First-principles data

When CrZrSe3F [#12] is calculated with r2SCAN+rVV10, the formation enthalpy is -1.74 eV/atom.
When V5CoGa4 [P4/m] is calculated with r2SCAN, the net magnetic moment μ is 0.00 μ_B/atom.
We ran r2SCAN+rVV10 on HgBeTe2 [#84] and found that its compression modulus is 12 GPa.
When Sc6Ge [#38] is calculated with r2SCAN (remark: the magnetic order is undecided), the largest site-resolved magnetic moment is 0.09 Bohr magnetons, the magnetic polarization J is 0.00 T, the magnitude of the spin polarization at the Fermi level is 0.00 % and the lowest energy among non-FM spin configurations, referenced to FM is -1 meV per magnetic atom.